DFT (r2SCAN) gives a monoclinic Y₂Cu₂Ga(0 1 0) slab (C2/c) (film thickness 8.1 Å) an avg. NN distance rNN of 2.617 Å, a vertical distance between the film's topmost and bottommost nuclei of 6.848 Å and a minimum atomic pair distance r_min of 2.407 Å.
hybrid DFT (HSE06) predicts that a tetragonal AgZn₂GaS₄(1 0 0) slab (I4̄2m) (film thickness 8.2 Å) has an avg. NN distance rNN of 2.262 Å, a vertical distance between the film's topmost and bottommost nuclei of 8.420 Å and a minimum atomic pair distance r_min of 2.178 Å.
DFT (r2SCAN) gives a tetragonal Nb₂Co₂In(1 0 1) slab (P4/mbm) (film thickness 5.6 Å) an avg. NN distance rNN of 2.424 Å, a vertical distance between the film's topmost and bottommost nuclei of 4.535 Å and a minimum atomic pair distance r_min of 2.332 Å.
DFT (r2SCAN) predicts that the (101) surface of ScVAu4 (P4/mmm) (12.8 Å film) has an avg. NN distance rNN of 2.780 Å, a vertical distance between the film's topmost and bottommost nuclei of 11.79 Å and a minimum atomic pair distance r_min of 2.705 Å.
DFT (PBEsol) predicts that a thin film exposing the (100) face of SrMg₂Ag₄ (thickness ≈ 11 Å, indices referred to the ordered cell, Zn substituted for the outermost Ag) has an avg. NN distance rNN of 2.765 Å, a z_max − z_min of the atomic positions of 9.482 Å and a distance from a substituted site to the nearest host atom in the film of 2.589 Å.
DFT (r2SCAN) predicts that the (110) surface of PdAl (P213) (10.3 Å film) has an avg. NN distance rNN of 2.525 Å, a vertical distance between the film's topmost and bottommost nuclei of 9.560 Å and a minimum atomic pair distance r_min of 2.496 Å.
DFT (r2SCAN) gives a tetragonal Ta₅W₄Pt(1 1 0) slab (P4/mmm) (film thickness 9.1 Å) an avg. NN distance rNN of 2.704 Å, a vertical distance between the film's topmost and bottommost nuclei of 6.807 Å and a minimum atomic pair distance r_min of 2.667 Å.
rVV10 predicts that a sheet of SnPt3S4Se4 (Cm) (2 layers) has an avg. NN distance rNN of 2.491 Å, a z_max − z_min of the atomic positions of 8.558 Å and a mean interlayer spacing ⟨d⟩ of 5.453 Å.